{"compound": "gaseous InF3(CO)⁻", "system": "doublet, in loosely held pieces, anion of: carbonyltrifluoroindium", "method": "ωB97X-D3(BJ)", "q_Hirshfeld(In) [e]": 0.37, "partial charge per F atom (Hirshfeld) [e]": -0.45, "Hirshfeld spin density on In": 0.77, "spin population (Hirshfeld) of each fluorine atom": 0.08}
{"compound": "gaseous InBr3(C2H4)⁻", "system": "doublet, in loosely held pieces, anion of: tribromo(ethylene)indium", "method": "ωB97X-D3(BJ)", "q_Hirshfeld(In) [e]": 0.22, "minimum Hirshfeld charge on a single Br atom [e]": -0.40, "maximum Br partial atomic charge (Hirshfeld) [e]": -0.36, "Hirshfeld spin density on In": 0.63, "spin population (Hirshfeld) of each bromine atom": 0.12}